{"compound": "LaYCu2O2S2", "space_group": "P4mm, no. 99", "method": "r2SCAN + spin-orbit coupling", "undoped electrical conductivity over relaxation time along the a axis at 900 K [×10¹⁸ per Ω m s]": 7e-05, "σ_c/τ (undoped, 900 K) [×10¹⁸ per Ω m s]": 1.6e-05}
{"compound": "AuIrS2", "space_group": "P63/mmc", "system": "193Ir Mössbauer spectrum", "method": "r²SCAN", "quadrupolar splitting for Ir [mm/s]": 2.18, "Ir-site V_zz [×10²¹ V/m²]": 14.1, "asymmetry parameter η of the Ir EFG tensor": 0.00}
{"compound": "Ba3Sc4O9", "space_group": "R-3m, no. 166", "system": "lanthanum dopant on a barium site, 6c site at fractional coordinates (0, 0, 0.42), growth optimized for forming this defect", "method": "r2SCAN with HSE06 band edges", "formation energy at the VBM for charge state +1 [eV]": -3.09, "formation energy at the VBM for charge state 0 [eV]": 0.96, "formation energy at the VBM for charge state -1 [eV]": 5.72}
{"compound": "PdS2O7", "space_group": "P21/c", "method": "r²SCAN", "Pd root mean square displacement (1D RMSD) at 0 K [Å]": 0.039, "S root mean square displacement (1D RMSD) at 0 K [Å]": 0.043, "O root mean square displacement (1D RMSD) at 0 K [Å]": 0.064}
{"compound": "KVP2S7", "space_group": "C2, no. 5", "method": "r2SCAN + spin-orbit coupling", "orbital moment per V atom for M ∥ [0.63 0 1] [Bohr magnetons]": -0.030}
{"compound": "Ti2CoPd9", "space_group": "P4/mmm, no. 123", "method": "r²SCAN", "Co NQCC (absolute value) [MHz]": 74.4, "highest ν_NQR(Co) [MHz]": 15.9}
{"compound": "BaSc3(BO3)4", "space_group": "R32, no. 155", "method": "HSE06", "calculated band gap E_g [eV]": 0.27}
{"compound": "Ba2AlNbO6", "space_group": "Fm-3m, no. 225", "system": "tungsten dopant on a niobium site, optimal growth conditions for forming the defect", "method": "r2SCAN with HSE06 band edges", "remark": "further charges may be stable", "energy of defect formation with the Fermi level at the gap centre [eV]": -0.54}